Simulation summary

Compound	Symmetry	Theory	Lattice constant a [Å]	Lattice constant c [Å]	Density [g/cm³]	Mean distance to the nearest neighbour [Å]	Shortest distance between two atoms [Å]
rhombohedral ordered CuIn0.5Al0.5O2	No. 166	DFT-PBEsol	3.061	34.56	5.913	1.891	1.834